Computed values

DFT-HSE06 gives BaFeAsO₆ [P312] (constrained to the BaRuAsO₆ lattice) a maximum local spin moment of 2.913 Bohr magnetons. TASK gives FeZnSn₂O₆ [R3] a maximum local spin moment of 3.837 Bohr magnetons. DFT-PBEsol gives TaV₂MoO₆ [R3] (at 5 GPa) (remark: doubtful: it relaxed to a cell whose proportions differ from the given one's by over 8%) a maximum local spin moment of 1.489 Bohr magnetons. EV93 predicts that Sr2Mn2OTe2F2 [I4/mmm] (-1.5% uniaxial strain along [110], other dimensions held) has a maximum local spin moment of 4.213 Bohr magnetons. DFT-r2SCAN gives LiRuF6 [P312] (+1% biaxial strain in the (11-20) plane) a maximum local spin moment of 1.833 Bohr magnetons, an E_strained − E_unstrained of 0.513 meV/atom and a mean biaxial stress (tension positive) of 0.683 GPa. LAK predicts that FeGa₂S₄ [P-42m] (constrained to the FeGa₂Se₄ lattice) has a maximum local spin moment of 3.518 Bohr magnetons. As measured, RbVI3 (P63/mmc) has an ordered moment of 1.4 μB (for V, extrapolated to 0 K). SCAN+rVV10 predicts that RbVI₃ [P6₃/mmc] (remark: not the ground state) has a maximum local spin moment of 2.651 Bohr magnetons. DFT (LDA) predicts that NiZrF₆ [R-3] has a maximum local spin moment of 1.700 Bohr magnetons. r²SCAN+rVV10 gives BaSr₂NiO₄ [C2/c] (at 2.5 GPa) a maximum local spin moment of 1.370 Bohr magnetons. HSE06+D3(BJ) gives α-TiBr₃ a maximum local spin moment of 0.910 Bohr magnetons. PBEsol+SOC predicts that TiVBr₆ [P-31m] has a maximum local spin moment of 2.183 Bohr magnetons and a maximum magnitude of the site-projected orbital moment of 0.018 Bohr magnetons. DFT-r2SCAN gives CoPt₃O₆ [Cmmm] (at 8 GPa) (remark: not the ground state) a maximum local spin moment of 2.652 Bohr magnetons.